Relaxed structures from a DFT study of Si on C's site near the interface of nitrided SiO2 on the polar faces of 4H-SiC

They can include metastable forms and reference structures, such as a clean host or a free molecule. Learned potentials proposed many of the starting structures, and made any amorphous part.

A periodic cell (C82H3N13O62Si123, charge +2), relaxed in r2SCAN:
283
Lattice="11.0972 0 0 -0.4268 11.089 0 -0.4669 -0.38 26.8402" pbc="T T T"
C 7.965 0.68 0.533
C 2.013 2.039 0.697
C 3.269 7.273 0.709
C 0.187 7.933 0.702
C 10.115 2.914 0.778
C 1.203 5.036 0.841
C 6.335 6.491 0.756
N 5.398 9.54 0.85
N 4.996 1.351 0.907
N 8.368 8.764 0.876
N 2.441 10.222 0.927
N 10.531 10.947 0.882
N 7.086 3.58 0.959
N 4.187 4.258 0.959
N 9.243 5.801 0.996
Si 7.094 9.984 1.229
Si 1.567 0.3 1.33
Si 9.716 1.111 1.281
Si 6.67 1.876 1.336
Si 3.749 2.562 1.335
Si 5.021 7.829 1.26
Si 1.98 8.53 1.333
Si 10.034 9.27 1.289
Si 4.132 10.731 1.335
Si 0.751 3.307 1.399
Si 8.768 4.109 1.41
Si 5.836 4.75 1.418
Si 2.936 5.488 1.402
Si 8.045 7.054 1.388
Si -0.165 6.225 1.454
C 1.576 0.349 3.226
C 9.681 1.104 3.193
C 6.707 1.826 3.229
C 3.713 2.558 3.237
C 4.994 7.743 3.179
C 1.987 8.472 3.225
C 10.12 9.215 3.202
C 7.127 10.001 3.165
C 4.141 10.703 3.227
C 0.742 3.302 3.271
C 8.831 4.056 3.28
C 5.857 4.795 3.287
C 2.881 5.53 3.273
C -0.12 6.254 3.304
C 7.983 7.028 3.262
Si 6.703 8.269 3.826
Si 3.713 8.976 3.832
Si 0.719 9.714 3.848
Si 8.834 10.46 3.82
Si 6.275 0.108 3.851
Si 3.286 0.835 3.858
Si 0.299 1.571 3.854
Si 8.407 2.321 3.862
Si 5.426 3.057 3.872
Si 2.453 3.792 3.878
Si 10.548 4.526 3.894
Si 7.561 5.298 3.892
Si 4.585 6.03 3.872
Si 1.592 6.753 3.877
Si 9.692 7.508 3.879
C 6.712 8.249 5.736
C 3.724 8.967 5.742
C 0.734 9.704 5.749
C 8.841 10.449 5.733
C 6.282 0.101 5.764
C 3.298 0.829 5.76
C 0.31 1.563 5.758
C 8.42 2.313 5.764
C 5.44 3.056 5.768
C 2.456 3.786 5.766
C 10.56 4.525 5.779
C 7.576 5.289 5.777
C 4.592 6.025 5.764
C 1.598 6.75 5.769
C 9.701 7.5 5.77
Si 1.596 0.33 6.368
Si 9.699 1.075 6.363
Si 6.715 1.823 6.382
Si 3.736 2.551 6.368
Si 0.747 3.288 6.366
Si 8.847 4.043 6.372
Si 5.873 4.788 6.373
Si 2.885 5.514 6.36
Si -0.115 6.26 6.366
Si 7.992 7.017 6.377
Si 5.017 7.749 6.36
Si 2.019 8.477 6.362
Si 10.124 9.225 6.365
Si 7.138 9.962 6.369
Si 4.149 10.687 6.376
C 2.896 5.498 8.246
C 1.612 0.318 8.277
C 9.708 1.069 8.262
C 6.722 1.824 8.287
C 3.75 2.541 8.257
C 0.756 3.278 8.259
C 8.854 4.043 8.258
C 5.888 4.785 8.267
C -0.114 6.256 8.253
C 8.001 7.012 8.282
C 5.029 7.743 8.251
C 2.026 8.464 8.261
C 10.134 9.224 8.263
C 7.146 9.954 8.278
C 4.155 10.678 8.294
Si 10.124 2.802 8.844
Si 1.174 5.023 8.834
Si 3.328 7.23 8.831
Si 7.998 0.588 8.891
Si 5.019 1.314 8.908
Si 2.054 2.04 8.864
Si 7.161 3.554 8.902
Si 4.194 4.262 8.855
Si 9.277 5.766 8.881
Si 6.295 6.513 8.898
Si 0.309 7.982 8.864
Si 8.436 8.736 8.906
Si 5.442 9.454 8.906
Si 2.455 10.164 8.919
Si -0.523 10.938 8.886
C 10.127 2.797 10.725
C 4.234 4.239 10.741
C 1.178 5.018 10.722
C 3.351 7.188 10.693
C -0.079 -0.139 10.806
C 7.994 0.59 10.802
C 5.024 1.301 10.822
C 2.075 2.022 10.765
C 7.188 3.561 10.824
C 9.275 5.765 10.786
C 6.3 6.524 10.82
C 0.289 7.972 10.758
C 8.452 8.752 10.821
C 5.44 9.448 10.825
C 2.458 10.105 10.906
Si 0.754 3.267 11.218
Si 2.933 5.454 11.245
Si 9.704 1.086 11.343
Si 1.637 0.309 11.428
Si 6.729 1.843 11.426
Si 3.769 2.555 11.407
Si 8.914 4.046 11.43
Si 5.914 4.793 11.422
Si -0.124 6.251 11.369
Si 8.015 7.025 11.416
Si 4.987 7.731 11.427
Si 2.019 8.277 11.378
Si 10.171 9.239 11.445
Si 7.143 9.958 11.434
Si 4.174 10.668 11.473
C 0.758 3.249 13.059
C 2.948 5.434 13.069
C 9.703 1.106 13.272
C 6.746 1.896 13.309
C 3.774 2.622 13.328
C -0.06 6.333 13.274
C 8.025 7.071 13.297
C 7.131 9.986 13.335
C 9.014 4.082 13.387
C 5.967 4.847 13.392
Si 1.77 6.903 13.427
C 4.854 7.769 13.386
C 10.251 9.301 13.376
C 4.165 10.729 13.382
C 1.654 0.402 13.479
Si 0.316 1.591 13.53
Si 2.378 3.799 13.758
Si 4.559 5.974 13.815
Si 8.468 2.382 13.923
Si -0.21 4.58 13.915
Si 7.74 5.347 13.934
Si 9.746 7.602 13.934
Si 8.84 10.493 13.939
Si 6.295 0.171 13.963
Si 3.391 0.935 13.991
Si 5.485 3.14 13.977
Si 6.665 8.261 13.955
Si 3.506 9.092 14.063
Si 0.911 9.746 14.171
C 1.388 4.421 15.261
H 6.653 8.218 15.436
O 8.05 5.43 15.546
Si 2.301 5.998 15.5
O 3.647 1.013 15.623
O 8.473 2.186 15.554
O 4.079 5.609 15.56
O 8.559 10.743 15.555
N 6.317 0.466 15.701
N 5.357 3.162 15.744
N 9.582 7.762 15.656
O 3.48 8.853 15.699
N 0.75 9.365 15.882
H 1.208 3.777 16.125
Si 7.953 0.771 16.211
Si 5.061 1.505 16.319
Si 9.022 6.347 16.462
Si 2.151 8.621 16.627
Si 4.898 4.51 16.721
N 1.913 6.899 16.834
Si 10.431 8.807 16.759
O 10.383 5.521 16.896
O 5.974 5.416 17.499
Si 0.502 6.346 17.645
O 8.163 6.873 17.689
O 7.909 0.916 17.78
O 3.864 3.962 17.85
O 9.691 9.83 17.776
O 4.876 1.582 17.927
O -0.158 7.796 17.941
O 2.397 9.234 18.059
Si 6.823 6.444 18.465
O 5.95 7.781 18.669
O 0.523 0.539 18.773
Si 4.006 2.644 18.838
O 0.956 5.627 18.995
O 2.545 2.068 19.165
Si 10.07 10.529 19.201
Si 7.671 0.48 19.324
O 6.108 10.399 19.39
Si 2.473 9.081 19.666
O 9.119 -0.022 19.793
Si 1.74 0.841 19.811
O 7.396 5.79 19.819
Si 5.579 8.899 19.787
O 7.417 1.841 20.149
O 3.999 8.779 20.052
O 2.236 10.622 20.1
O 4.719 2.953 20.234
O 1.462 7.917 20.209
O 10.042 6.449 20.319
Si 0.591 6.515 20.318
O -0.392 9.826 20.552
Si 8.708 5.618 20.79
O 8.915 3.999 20.913
O 6.277 8.434 21.158
O 1.073 1.053 21.282
Si 7.937 2.782 21.385
O 1.127 5.712 21.579
Si 5.139 2.723 21.791
Si 0.102 10.7 21.868
O 6.575 3.449 21.985
O 7.495 10.495 22.112
O 5.408 1.167 22.162
O 8.369 6.235 22.218
O 8.688 1.862 22.493
Si 6.553 9.251 22.517
O 3.951 3.235 22.751
O 1.228 9.953 22.765
O 10.415 -0.105 22.858
Si 8.894 0.333 23.004
Si 1.238 5.816 23.169
O 5.214 9.855 23.182
Si 5.217 0.287 23.511
Si 7.61 6.689 23.54
O 2.312 6.96 23.526
O 7.261 8.257 23.538
O 1.765 4.4 23.695
O 6.274 5.785 23.663
O 3.651 0.294 23.81
O -0.19 6.174 23.797
Si 3.152 3.689 24.082
Si 1.997 10.401 24.127
O 8.51 -0.012 24.552
O 6.064 0.879 24.783
O 4.143 4.71 24.848
O 8.532 6.542 24.837
O 4.554 7.364 24.829
Si 2.96 7.591 24.85
Si 5.235 5.89 24.877
O 2.572 9.133 24.921
O 1.452 0.14 25.105
O 2.653 2.512 25.073
Si 10.016 6.056 25.139
O -0.071 2.185 25.188
O 8.232 2.347 25.338
Si 7.532 0.861 25.508
O 9.9 4.465 25.46
Si 1.398 1.658 25.663
Si 9.697 2.898 25.801
O 2.433 6.761 26.145
O -0.361 7.141 26.142
O 6.132 5.83 26.212
H 0.772 4.666 26.59

A periodic cell (C82H3N13O62Si123), relaxed in r2SCAN:
283
Lattice="11.0972 0 0 -0.4268 11.089 0 -0.4669 -0.38 26.8402" pbc="T T T"
C 7.993 0.693 0.539
C 2.031 2.051 0.712
C 3.292 7.284 0.703
C 0.214 7.94 0.696
C 10.135 2.932 0.797
C 6.346 6.505 0.761
N 5.012 1.365 0.923
C 1.222 5.049 0.862
N 8.384 8.774 0.887
N 5.414 9.554 0.867
N 2.457 10.237 0.941
N 10.551 10.96 0.896
N 7.102 3.596 0.974
N 4.202 4.273 0.972
N 9.258 5.813 1.009
Si 9.736 1.125 1.304
Si 5.035 7.842 1.285
Si 2.001 8.541 1.342
Si 10.054 9.278 1.3
Si 7.112 9.996 1.251
Si 1.584 0.313 1.357
Si 6.688 1.89 1.351
Si 3.765 2.577 1.361
Si 0.771 3.322 1.425
Si 8.784 4.124 1.435
Si 5.85 4.764 1.439
Si 2.953 5.504 1.425
Si 8.057 7.064 1.405
Si 4.147 10.745 1.361
Si -0.15 6.238 1.469
C 1.588 0.364 3.248
C 9.693 1.119 3.21
C 6.72 1.84 3.241
C 5.004 7.758 3.201
C 2.002 8.483 3.235
C 10.136 9.225 3.212
C 7.14 10.013 3.182
C 4.152 10.717 3.249
C 3.723 2.576 3.257
C 0.757 3.319 3.291
C 8.841 4.072 3.3
C 5.866 4.811 3.304
C 2.893 5.548 3.293
C -0.108 6.271 3.319
C 7.991 7.041 3.279
Si 8.848 10.472 3.843
Si 6.288 0.123 3.875
Si 3.298 0.854 3.89
Si 0.31 1.59 3.882
Si 8.418 2.336 3.888
Si 5.437 3.071 3.898
Si 2.465 3.812 3.913
Si 10.559 4.544 3.922
Si 7.568 5.312 3.922
Si 4.594 6.046 3.905
Si 1.604 6.771 3.909
Si 9.701 7.523 3.905
Si 6.711 8.281 3.859
Si 3.721 8.99 3.865
Si 0.733 9.724 3.875
C 8.849 10.461 5.75
C 6.292 0.116 5.776
C 3.304 0.853 5.785
C 0.312 1.589 5.774
C 8.425 2.329 5.782
C 5.445 3.07 5.787
C 2.463 3.813 5.798
C 10.564 4.546 5.8
C 7.573 5.303 5.802
C 4.595 6.042 5.793
C 1.605 6.771 5.799
C 9.705 7.517 5.79
C 6.71 8.261 5.769
C 3.726 8.983 5.773
C 0.741 9.717 5.773
Si 1.593 0.353 6.393
Si 9.704 1.089 6.391
Si 6.721 1.836 6.413
Si 3.742 2.577 6.414
Si 0.751 3.314 6.409
Si 8.849 4.061 6.404
Si 5.867 4.799 6.417
Si 2.893 5.541 6.416
Si -0.111 6.28 6.404
Si 7.997 7.028 6.415
Si 5.01 7.762 6.415
Si 2.024 8.494 6.422
Si 10.13 9.24 6.404
Si 7.144 9.977 6.403
Si 4.158 10.709 6.405
C 1.596 0.349 8.271
C 9.707 1.079 8.272
C 6.724 1.834 8.304
C 3.749 2.574 8.296
C 0.755 3.314 8.293
C 8.848 4.061 8.276
C 5.867 4.79 8.303
C 2.899 5.536 8.298
C -0.111 6.28 8.277
C 8.007 7.019 8.307
C 5.014 7.75 8.309
C 2.023 8.493 8.327
C 10.132 9.241 8.295
C 7.144 9.968 8.299
C 4.162 10.704 8.3
Si 8.005 0.603 8.932
Si 5.018 1.337 8.944
Si 2.05 2.053 8.899
Si 10.113 2.811 8.868
Si 7.152 3.563 8.93
Si 1.185 5.072 8.895
Si 9.295 5.775 8.928
Si 6.299 6.513 8.933
Si 0.293 7.995 8.931
Si 8.432 8.748 8.941
Si 5.437 9.47 8.943
Si 2.451 10.237 8.936
Si -0.526 10.959 8.935
Si 4.166 4.296 8.952
Si 3.31 7.252 8.956
C 10.109 2.803 10.718
C -0.096 -0.124 10.846
C 8.008 0.601 10.83
C 5.018 1.326 10.845
C 2.057 2.037 10.767
C 7.167 3.56 10.822
C 1.194 5.08 10.759
C 9.313 5.763 10.83
C 6.315 6.499 10.816
C 0.272 7.989 10.83
C 8.441 8.751 10.839
C 5.433 9.452 10.844
C 2.445 10.256 10.84
C 4.174 4.287 10.862
C 3.304 7.245 10.882
Si 0.752 3.309 11.161
Si 1.976 8.53 11.349
Si 9.723 1.114 11.443
Si 6.725 1.84 11.444
Si 8.89 4.03 11.436
Si 8.032 7.006 11.422
Si 1.58 0.368 11.546
Si 3.726 2.55 11.477
Si 5.899 4.78 11.473
Si 2.873 5.497 11.507
Si -0.084 6.245 11.509
Si 5.041 7.709 11.478
Si 10.146 9.263 11.504
Si 7.138 9.967 11.451
Si 4.167 10.687 11.494
C 0.749 3.317 12.884
C 9.732 1.141 13.348
C 6.722 1.857 13.314
C 8.096 6.992 13.275
C 7.117 9.972 13.335
C 3.714 2.506 13.387
C 8.925 4.003 13.353
C 5.958 4.764 13.385
C 2.909 5.359 13.437
C 5.176 7.607 13.355
C 10.128 9.296 13.418
C 4.206 10.684 13.407
C -0.108 6.176 13.5
C 1.536 0.432 13.588
Si 2.052 8.465 13.574
Si 0.348 1.857 13.912
Si 8.423 2.333 13.932
Si 2.253 3.638 13.893
Si -0.373 4.344 13.911
Si 7.711 5.285 13.925
Si 6.834 8.185 13.947
Si 8.771 10.527 13.949
Si 6.293 0.16 13.963
Si 5.446 3.074 13.996
Si 4.634 5.9 14.039
Si 9.73 7.553 13.967
Si 3.328 0.797 14.071
Si 4.107 8.906 14.055
Si 1.615 6.425 14.232
Si 0.284 10.089 14.654
N 1.636 9.225 15.136
C 0.732 3.288 15.212
H 6.793 8.19 15.423
O 7.992 5.423 15.545
O 8.401 2.186 15.575
N 9.432 7.809 15.65
O 8.47 10.716 15.586
N 6.293 0.412 15.71
O 3.628 0.929 15.694
O 4.634 5.667 15.684
O 4.066 8.579 15.686
N 5.381 3.082 15.763
N 1.81 6.612 15.98
Si 7.9 0.768 16.217
Si 2.553 8.218 16.217
Si 5.05 1.454 16.323
H 0.717 3.272 16.301
Si 8.972 6.359 16.437
Si 10.249 9.012 16.616
Si 5.037 4.486 16.737
O 10.383 5.59 16.758
Si 0.617 6.442 17.205
O 0.154 8.001 17.476
O 6.13 5.169 17.74
O 7.911 0.901 17.793
O 3.918 3.943 17.823
O 8.197 6.803 17.753
O 2.696 8.439 17.793
O 4.905 1.526 17.941
O 9.493 9.633 17.939
Si 6.857 6.374 18.532
O 0.294 0.552 18.705
Si 3.969 2.604 18.749
O 1.09 5.852 18.65
O 5.938 7.7 18.696
O 2.472 2.015 18.904
Si 9.945 10.482 19.235
Si 7.617 0.464 19.311
Si 2.506 8.898 19.319
O 2.122 10.463 19.305
O 6.081 10.363 19.365
Si 1.706 0.737 19.489
Si 5.552 8.863 19.759
O 9.038 -0.022 19.878
O 7.418 5.866 19.953
O 3.961 8.828 20.012
O 7.338 1.83 20.125
Si 0.645 6.508 20.079
O 1.423 7.954 20.086
O 4.558 2.823 20.23
O 10.104 6.341 20.164
O -0.425 9.817 20.561
Si 8.781 5.591 20.777
O 8.905 3.959 20.884
O 1.371 0.88 21.083
O 6.234 8.448 21.16
Si 7.878 2.778 21.34
O 1.171 5.75 21.41
Si 5.098 2.652 21.74
Si 0.182 10.71 21.798
O 6.503 3.451 21.9
O 5.439 1.117 22.158
O 8.547 6.191 22.248
O 7.588 10.437 22.156
O 8.596 1.873 22.483
Si 6.594 9.225 22.516
O 10.512 0.116 22.746
O 3.955 3.142 22.757
O 1.245 9.959 22.768
Si 8.95 0.369 22.977
Si 1.275 5.822 23.015
O 5.288 9.839 23.235
Si 5.269 0.269 23.527
O 1.803 4.398 23.537
Si 7.704 6.645 23.524
O 2.342 6.946 23.463
O 7.309 8.199 23.498
O 6.373 5.734 23.673
O -0.121 6.159 23.743
O 3.704 0.264 23.85
Si 3.156 3.69 24.037
Si 2.024 10.39 24.131
O 8.617 0.04 24.548
O 4.584 7.347 24.724
O 6.129 0.879 24.78
O 4.165 4.713 24.779
Si 5.276 5.881 24.838
O 8.614 6.547 24.837
Si 2.987 7.557 24.802
O 2.567 9.094 24.907
O 1.494 0.147 25.112
O 2.627 2.561 25.069
Si 10.107 6.061 25.106
O -0.062 2.168 25.206
O 8.259 2.38 25.354
Si 7.596 0.874 25.506
O 9.974 4.475 25.458
Si 1.414 1.663 25.678
Si 9.727 2.917 25.821
O 2.51 6.735 26.126
O -0.291 7.146 26.127
O 6.12 5.85 26.21
H 0.796 4.677 26.611

A periodic cell (C82H3N13O62Si123, charge +3, net moment 1 μB), relaxed in r2SCAN:
283
Lattice="11.0972 0 0 -0.4268 11.089 0 -0.4669 -0.38 26.8402" pbc="T T T"
C 7.972 0.694 0.542
C 2.017 2.05 0.704
C 6.339 6.505 0.748
C 3.276 7.283 0.694
C 0.198 7.942 0.686
C 10.12 2.929 0.784
C 1.21 5.048 0.849
N 4.999 1.367 0.915
N 8.37 8.777 0.877
N 5.4 9.556 0.854
N 2.444 10.239 0.931
N 10.536 10.962 0.888
N 7.09 3.596 0.964
N 4.189 4.274 0.964
N 9.247 5.814 0.999
Si 7.097 9.998 1.229
Si 1.57 0.315 1.336
Si 9.721 1.127 1.286
Si 6.673 1.893 1.337
Si 3.751 2.578 1.338
Si 5.024 7.842 1.256
Si 1.986 8.542 1.32
Si 10.04 9.281 1.278
Si 4.134 10.748 1.336
Si 0.756 3.321 1.404
Si 8.772 4.125 1.411
Si 5.838 4.766 1.417
Si 2.94 5.503 1.405
Si -0.161 6.238 1.449
Si 8.047 7.067 1.384
C 1.576 0.367 3.236
C 9.682 1.123 3.2
C 6.707 1.846 3.235
C 3.712 2.579 3.246
C 4.994 7.759 3.182
C 1.99 8.486 3.221
C 10.123 9.229 3.201
C 7.127 10.017 3.169
C 4.141 10.721 3.234
C 0.744 3.321 3.28
C 8.83 4.075 3.287
C 5.856 4.814 3.292
C 2.882 5.548 3.281
C -0.119 6.271 3.307
C 7.982 7.043 3.267
Si 6.276 0.128 3.849
Si 6.702 8.286 3.826
Si 3.713 8.993 3.83
Si 0.721 9.729 3.845
Si 8.835 10.478 3.815
Si 3.287 0.857 3.863
Si 0.299 1.592 3.858
Si 8.406 2.341 3.864
Si 5.424 3.076 3.877
Si 2.452 3.812 3.886
Si 10.547 4.545 3.897
Si 7.557 5.315 3.897
Si 4.584 6.048 3.877
Si 1.592 6.771 3.878
Si 9.692 7.524 3.877
C 6.706 8.268 5.744
C 3.721 8.989 5.748
C 8.838 10.472 5.733
C 6.281 0.125 5.765
C 3.295 0.858 5.773
C 0.304 1.592 5.767
C 8.415 2.337 5.771
C 5.433 3.078 5.781
C 2.451 3.812 5.784
C 10.554 4.547 5.789
C 7.564 5.307 5.792
C 4.585 6.044 5.78
C 1.595 6.77 5.779
C 9.697 7.518 5.776
C 0.732 9.725 5.754
Si 1.588 0.357 6.361
Si 9.693 1.099 6.361
Si 6.711 1.846 6.383
Si 3.731 2.582 6.385
Si 0.742 3.316 6.378
Si 8.839 4.066 6.378
Si 5.859 4.806 6.391
Si 2.879 5.538 6.375
Si -0.118 6.279 6.371
Si 7.987 7.035 6.377
Si 5.01 7.769 6.365
Si 2.017 8.497 6.363
Si 10.117 9.248 6.355
Si 7.134 9.984 6.362
Si 4.149 10.713 6.368
C 1.597 0.352 8.271
C 9.697 1.098 8.267
C 6.715 1.85 8.296
C 3.741 2.582 8.295
C 0.748 3.316 8.288
C 8.843 4.069 8.273
C 5.863 4.802 8.306
C 2.884 5.528 8.277
C -0.117 6.277 8.27
C 7.994 7.03 8.29
C 5.019 7.761 8.267
C 2.021 8.489 8.276
C 10.118 9.252 8.256
C 7.136 9.979 8.276
C 4.153 10.71 8.287
Si 0.288 8.012 8.849
Si -0.111 -0.125 8.874
Si 7.989 0.611 8.887
Si 5.013 1.344 8.909
Si 2.04 2.068 8.872
Si 10.114 2.83 8.851
Si 7.152 3.577 8.914
Si 4.161 4.308 8.918
Si 1.174 5.059 8.874
Si 9.275 5.79 8.891
Si 6.291 6.53 8.904
Si 3.322 7.249 8.858
Si 8.42 8.757 8.894
Si 5.433 9.477 8.895
Si 2.448 10.21 8.884
C 10.117 2.826 10.738
C 0.258 8.018 10.738
C -0.104 -0.115 10.803
C 7.982 0.612 10.804
C 5.016 1.333 10.829
C 2.055 2.049 10.781
C 7.178 3.583 10.846
C 1.174 5.064 10.799
C 9.283 5.793 10.809
C 6.299 6.529 10.828
C 3.34 7.228 10.752
C 8.421 8.768 10.811
C 5.427 9.466 10.82
C 2.451 10.179 10.839
C 4.17 4.309 10.868
Si 0.741 3.294 11.233
Si 9.688 1.115 11.341
Si 2.004 8.402 11.28
Si 1.612 0.327 11.398
Si 6.722 1.86 11.432
Si 3.748 2.567 11.43
Si 8.912 4.075 11.442
Si 2.872 5.553 11.427
Si -0.122 6.309 11.4
Si 8.011 7.039 11.413
Si 5.013 7.742 11.424
Si 10.119 9.269 11.426
Si 7.125 9.98 11.422
Si 4.16 10.69 11.438
Si 5.904 4.807 11.451
C 0.76 3.245 13.073
C 9.685 1.128 13.278
C 6.737 1.884 13.317
C -0.018 6.458 13.327
C 8.026 7.056 13.294
C 7.09 10 13.324
C 3.763 2.569 13.351
C 9.04 4.111 13.411
C 5.985 4.807 13.419
C 2.919 5.572 13.417
Si 1.599 7.636 13.412
C 5.022 7.714 13.407
C 10.063 9.335 13.364
C 4.123 10.66 13.352
C 1.623 0.306 13.488
Si 0.309 1.566 13.544
Si 2.373 3.706 13.822
Si 8.466 2.399 13.943
Si -0.168 4.625 13.94
Si 7.744 5.343 13.946
Si 4.667 5.967 13.909
Si 8.753 10.534 13.934
Si 6.266 0.156 13.96
Si 3.356 0.852 14.012
Si 5.483 3.103 14.007
Si 9.683 7.62 13.951
Si 6.75 8.266 13.969
Si 3.757 8.93 13.999
Si 0.607 9.695 14.178
C 1.417 4.259 15.342
Si 2.449 5.723 15.351
H 6.722 8.252 15.45
O 3.629 0.964 15.631
O 8.441 2.186 15.569
O 7.993 5.456 15.56
O 3.427 8.977 15.592
O 8.534 10.747 15.561
N 6.294 0.429 15.696
O 4.196 5.581 15.664
N 9.528 7.787 15.668
N 5.361 3.112 15.771
N 0.658 9.489 15.915
Si 7.923 0.765 16.224
H 1.155 3.649 16.205
Si 5.04 1.455 16.334
N 1.801 6.901 16.34
Si 8.998 6.35 16.462
Si 2.093 8.632 16.48
Si 4.976 4.447 16.797
O 10.381 5.507 16.786
Si 10.382 8.823 16.779
Si 0.549 6.331 17.442
O 6.056 5.337 17.571
O 8.207 6.839 17.741
O 7.877 0.896 17.79
O -0.054 7.776 17.842
O 4.857 1.522 17.936
O 3.9 3.926 17.887
O 9.605 9.734 17.855
O 2.484 8.952 17.966
Si 6.862 6.413 18.521
O 0.449 0.505 18.743
O 5.968 7.74 18.689
O 1.102 5.684 18.8
Si 3.987 2.584 18.851
O 2.5 2.035 19.09
Si 10.022 10.497 19.239
Si 7.641 0.463 19.34
O 6.092 10.37 19.391
Si 2.485 9.002 19.584
Si 1.711 0.792 19.732
O 9.087 -0.024 19.825
Si 5.58 8.868 19.801
O 7.424 5.77 19.873
O 2.211 10.561 19.887
O 3.996 8.751 20.047
O 7.388 1.83 20.148
O 10.105 6.319 20.201
Si 0.649 6.453 20.201
O 1.451 7.891 20.168
O 4.681 2.859 20.253
O -0.409 9.803 20.572
Si 8.767 5.57 20.79
O 8.93 3.951 20.922
O 1.129 0.998 21.234
O 6.271 8.418 21.175
Si 7.925 2.756 21.391
O 1.172 5.671 21.489
Si 5.141 2.668 21.803
Si 0.12 10.685 21.871
O 6.562 3.431 21.973
O 7.523 10.463 22.126
O 5.44 1.12 22.177
O 8.473 6.234 22.21
O 8.67 1.84 22.5
Si 6.575 9.227 22.536
O 3.959 3.174 22.761
O 1.253 9.948 22.759
O 10.443 -0.076 22.858
Si 8.908 0.319 23.016
Si 1.27 5.793 23.093
O 5.249 9.828 23.225
Si 5.242 0.26 23.538
Si 7.671 6.665 23.524
O 2.334 6.939 23.479
O 7.305 8.227 23.529
O 1.795 4.383 23.636
O 6.337 5.758 23.654
O 3.675 0.269 23.834
O -0.147 6.151 23.755
Si 3.168 3.675 24.075
Si 2.012 10.383 24.136
O 8.53 -0.015 24.566
O 6.08 0.876 24.802
O 4.176 4.697 24.817
Si 5.269 5.88 24.847
O 8.584 6.529 24.827
O 4.573 7.345 24.766
Si 2.977 7.559 24.814
O 2.566 9.097 24.916
O 1.472 0.132 25.112
O 2.654 2.521 25.084
Si 10.074 6.05 25.111
O -0.066 2.167 25.193
O 8.247 2.354 25.34
Si 7.551 0.866 25.516
O 9.947 4.465 25.459
Si 1.407 1.652 25.666
Si 9.713 2.903 25.802
O 2.475 6.732 26.126
O -0.322 7.141 26.125
O 6.139 5.846 26.204
H 0.783 4.675 26.598
